lead zirconium oxide (PbZrO₃) [Pbam], molybdenum incorporated on the zirconium sublattice (MoZr) by DFT (r2SCAN) (remark: the spin is unsure) => unpaired-spin count for q = +2 0.0, unpaired-spin count for q = +1 1, unpaired-spin count for q = 0 2, unpaired-spin count for q = -1 3, μ_Mo in the PAW sphere at defect charge state q = +1 0.82 μB, μ_Mo in the PAW sphere at defect charge state q = 0 1.62 μB
magnesia (MgO) [Fm3̄m], technetium incorporated on the magnesium sublattice (TcMg), net spin 2 μB at charge +3 and 3 μB at charge +2 by DFT (r2SCAN) (remark: one charge would lose its carrier to a band; this method missed its lab check) => transition level ε(3+/2+) measured from the VBM -0.38 eV, transition level ε(3+/2+) measured down from the CBM 6.07 eV
AlH2(hfac) adsorbed on Al/Cu-terminated θ-CuAl2(101), hfac: hexafluoroacetylacetonate by rev-vdW-DF2 => ΔE_ZPE upon adsorption -0.03 eV, q_Bader(ads) -1.57 e, ΔΦ_ads at an area of 1.88 nm² per adsorbate 0.25 eV, top harmonic vibrational frequency of the adsorbed species 3101 cm⁻¹
a single B adatom on bare NiAl(110) by r²SCAN+rVV10 (remark: this method missed its lab check on barriers) => Ed (hopping, easiest direction) 1.537 eV
chlorine-passivated germanium (110) surface, neutral Al atom on Ge's site, 1.36 nm² cell by HSE06-D3(BJ)//r²SCAN+rVV10 (remark: r2SCAN+rVV10 missed its lab check; includes a rearrangement of the surface; includes the strain of a crowded layer) => surface segregation energy, layer 6 to layer 1, with the Cl on the top-layer site desorbed as ½ Cl₂ (negative if favorable) 0.95 eV
GaSb [F-43m], Ga vacancy at the Sb core of the 30° Shockley partial, Burgers vector 1/6⟨112⟩, line along ⟨110⟩, glide plane (111), core structure: glide set, with its core atoms paired along the line, one defect per 17.3 Å of line by HSE06 on r²SCAN geometries (remark: not checked against measurements; an electronic state is unsure) => lowest-formation-energy charge state in the dislocation core, EF at midgap -2 e, ground-state charge of the defect in bulk material away from the dislocation, EF at the middle of the band gap -3 e, 0/-1 charge-state transition energy in the bulk crystal, away from the dislocation, referenced to the bulk valence band edge 0.11 eV, -1/-2 charge-state transition energy in the bulk crystal, away from the dislocation, referenced to the bulk valence band edge 0.21 eV, -2/-3 charge-state transition energy in the bulk crystal, away from the dislocation, referenced to the bulk valence band edge 0.38 eV
a-GeSe₂, reaction Se-Se + HBr → Se-Br + H-Se of one molecule with one Se-Se bond, at one 2.36 Å bond picked as typical, with the attacked Se bonded to 1 Ge and 1 Se, and the leaving Se to 1 Se and 1 Ge at an angle of 101° to the bond by r²SCAN on r²SCAN+rVV10 geometries (remark: barely checked against measurements; a learned potential made the glass; other bonds change too; probably about 0.2 eV too low, to judge by coupled cluster on molecules) => energy of the transition state with respect to the separated reactants (free molecule and glass) 1.37 eV, transition-state energy above the molecule's lowest state beside the bond 1.30 eV
solid Rh(C5Me5)(cod), molecular crystal, space group P21/c, 4 formula units per primitive cell, hypothetical packing copied from the Co analogue by PBE0-D4//rev-vdW-DF2 (remark: the same calculation in rev-vdW-DF2 missed its lab check on differences between like compounds; melting and decomposition are ignored; this method overstates metal-organics' vapor pressures, on average over tenfold) => common logarithm of the equilibrium vapor pressure in Pa at 25 °C 0.3
diamond-cubic Ge [Fd-3m], Nb on Ge's site, charge +1, Nb relaxed off the site, like an interstitial beside a vacancy, no free-carrier scattering, 1e20 defects/cm³ by PBEsol (partly with r²SCAN force constants) + T-matrix and Boltzmann transport (remark: the same calculation in r2SCAN missed its lab check on dopants that give free carriers; rough, as its electronic state depends on the k-points; the host's gap nearly or wholly closes in this functional; rough, as an atom is too loosely held to be harmonic; the force constants are rough; sensitive to a small gap between the defect's levels) => average rate of phonon scattering by defects at 0.5 THz from bond-stiffness changes alone 0.30 ns⁻¹, average rate of phonon scattering by defects at 1 THz from bond-stiffness changes alone 150 ns⁻¹, average rate of phonon scattering by defects at 1.5 THz from bond-stiffness changes alone 55 ns⁻¹, average rate of phonon scattering by defects at 2 THz from bond-stiffness changes alone 110 ns⁻¹, average rate of phonon scattering by defects at 3 THz from bond-stiffness changes alone 150 ns⁻¹, average rate of phonon scattering by defects at 4 THz from bond-stiffness changes alone 240 ns⁻¹
amorphous 2:1:3 indium-gallium-zinc oxide, O atom (bonded to 2 In, 1 Ga and 1 Zn; 3.87 Å from the defect) at interstitial H (charge -1; as H on metal; nearest metals In at 1.9 Å, In at 2.5 Å, In at 2.5 Å, Zn at 2.5 Å and Ga at 2.7 Å) by LAK on r²SCAN geometries (remark: such values missed their lab check; a learned potential made the glass; usually not the lowest form at this charge) => electric quadrupole coupling constant C_Q of the O-17 nucleus 3.14 MHz
a-InGaO (In:Ga = 1:5), Ga atom (with a share of the trapped electrons; neighbours O at 1.86, 1.95 and 1.97 Å; nearest metal In at 2.62 Å; 1.04 Å from the defect) at an O vacancy (charge 0; the missing O was bonded to 2 In and 2 Ga; nearest metals Ga at 1.0 Å, Ga at 2.2 Å, In at 2.2 Å, In at 2.8 Å and Ga at 3.2 Å) by DFT (r2SCAN) (remark: such values missed their lab check; a learned potential made the glass) => ⁷¹Ga quadrupole coupling C_Q (eQV_zz/h) -17.9 MHz, electric field gradient asymmetry parameter 0.89
wurtzite aluminum nitride [P6₃mc], manganese incorporated on the aluminum sublattice (MnAl), charge 0, spin 2, about C3v symmetry by hybrid DFT (HSE06) => total aluminum spin population 0.10 electrons, total manganese spin population 3.78 electrons, total nitrogen spin population 0.12 electrons
interfacial O-vacancy–NH complex at the a-HfO₂/1L-WS₂ interface, 1.1 Å into the amorphous HfO2 from interface 1 by TASK (remark: one site in one model; the passivant doesn't stay bonded at the defect; the same calculation in HSE06 missed its lab check) => ε(+2/0) − E_VBM (monolayer WS₂) 0.86 eV
gallium(III) nitride (GaN) [P6₃mc], Co_Ga at an a-type edge threading dislocation, Burgers vector 1/3⟨11-20⟩, line along [0001], glide plane (1-100), core structure: 5/7 ring, one defect per 10.4 Å of line by DFT (r2SCAN) (remark: an electronic state is unsure) => nearest-neighbor distance of Co in bulk, q = -1 2.01 Å, Lowdin charge of Co, bulk defect in charge state -1 1.22 e, Hirshfeld magnetic moment of Co in the bulk in charge state -1 2.50 μB
a-InGaO (In:Ga = 2:1), O atom (bonded to 1 In and 2 Ga; 2.91 Å from the defect) at an O vacancy (charge 0; the missing O was bonded to 2 In and 2 Ga; nearest metals Ga at 1.6 Å, In at 2.1 Å, Ga at 2.2 Å, In at 2.4 Å and Ga at 3.4 Å) by DFT (r2SCAN) (remark: such values missed their lab check; a learned potential made the glass; the structure isn't a minimum in HSE06) => electric quadrupole coupling constant C_Q of the O-17 nucleus 6.28 MHz, electric field gradient asymmetry parameter 0.40
Si₃H₈* → SiH₃SiH₂* + SiH₃* on Co-precovered, Si-terminated CoSi₂(111) (5.4 Co/nm²), 1.12 nm² cell by optB88-vdW//rev-vdW-DF2 (remark: the same calculation in rev-vdW-DF2 missed its lab check on clean surfaces' barriers; the program warned about an electronic state; the path may rise further; only an estimate, as no saddle converged) => ETS − E(separately adsorbed products) 2.48 eV, energy of the activated complex relative to the reactant in the gas phase -2.51 eV
W(110), with half a layer of O in threefold hollows (2×1), Mo atom (in ClMoO2; bonded to 2 O and Cl, and to O and W of the surface) of the adsorbed product of the step MoO2Cl2 → MoO2Cl* + Cl*, coverage 0.88 per nm² by r²SCAN+rVV10 (remark: the product may have lower forms) => d_min(Mo–O) 1.77 Å, longest Mo–O bond length 1.82 Å, length of the Mo–Cl bond 2.28 Å, Mo–O(surf) bond length 2.20 Å, Mo–W(surf) bond length 2.59 Å, height z (z = 0 at the top heavy atom of the adsorbate-free surface) 1.1 Å
cubic boron arsenide [F4̄3m], nickel incorporated on the boron sublattice (NiB), net spin 2 μB at charge -1 and 1 μB at charge -2 by DD-r²SCAN => mass-weighted atomic displacement between the relaxed -1 and -2 charge states 1.78 amu^½ Å, ΔR_max between charge states -1 and -2 0.12 Å
TiSi(210) slab with one Ni atom substituted at the Si site 5.0 Å below its Si/Ti-terminated surface, axes b < c < a by rev-vdW-DF2 => height of Ni relative to the top atomic plane of the clean surface -4.92 Å, off-centre displacement of the nickel atom 0.09 Å, Ni–Si nearest-neighbour distance 2.27 Å, Ni–Ti nearest-neighbour distance 2.55 Å, Bader charge on Ni -1.26 e, greatest distance moved by a host atom 0.08 Å
amorphous Ta2O5 with 4.7 OH per nm², Mo atom (bonded to 2 O and 2 Cl, and to 2 O of the surface) of intact adsorbed MoO2Cl2, coverage 0.79 per nm² by r²SCAN ΔSCF on r²SCAN+rVV10 geometries (remark: not checked against measurements; one small patch, and a learned potential made the glass; the surface is metastable, as it has a lower form; less sure, as electrons probably drifted into a level that the hole pulls down; less sure for a transition metal in a compound) => Mo 3d5/2 BE shift relative to gas-phase MoO₂Cl₂ (Mo bonded to 2 O and 2 Cl) -2.15 eV, Mo 3d5/2 binding energy shift due to final-state effects (reference: Mo attached to 2 O and 2 Cl in an isolated MoO₂Cl₂ molecule) -1.81 eV
aqueous conversion of [Cd(SO4)(OH)(H2O)3]⁻ (distorted trigonal bipyramidal, singlet, ligand bound by 1 sulfuryl O) to [Cd(SO4)(OH)(H2O)2]⁻ (tetrahedral, singlet, ligand bound by 1 sulfuryl O), balanced by liquid water; ligand, in any protonation state: sulfate by ωB97M-V/SMD//B3LYP-D4 with no outer waters (remark: not checked against measurements) => standard ΔG at 25 °C 2.2 kJ/mol
second transition state in the aqueous oxidation of the Si-H bond of Si(SiH3)2F-H (a cluster model of silicon) by H2O2 with F⁻, 3 further explicit waters, etchant at 1 mol/L, its parts already together, multistep oxidation; at this point: H-O forms, Si-H breaks, O-O breaks and H transfer by ωB97M-V/SMD//B3LYP-D4 => WBI(Si–H_leaving) 0.56, partial charge on the central Si from IAO population analysis 0.90 e, leaving-hydrogen IAO charge -0.18 e
otherwise uncovered (110) surface of InAs, reaction H* + H* → H2(g) (recombinative desorption) at two top atoms that face each other across a trough (In-H and As-H), 1.57 nm² cell by rev-vdW-DF2//r²SCAN+rVV10 (remark: not checked against measurements) => ΔE_rxn (separated products) -0.50 eV, ΔE_rxn (adsorbed products, before desorption) -0.56 eV, energy cost of desorbing the gaseous product from the surface 0.06 eV
amorphous Ga-Zn oxide (Ga:Zn = 1:1), O atom (neighbours Ga at 1.88 Å (which has 4 O), Zn at 1.91 Å (4 O), Zn at 1.94 Å (4 O), Zn at 2.35 Å (4 O); 2.41 Å from the defect) at interstitial H (charge -1; as H on metal; nearest metals Zn at 1.7 Å, Ga at 1.8 Å, Zn at 2.6 Å, Ga at 2.7 Å and Zn at 2.7 Å) by DFT (r2SCAN) (remark: such values missed their lab check; a learned potential made the glass; usually not the lowest form at this charge) => electric quadrupole coupling constant C_Q of the O-17 nucleus 3.46 MHz, electric field gradient asymmetry parameter 0.40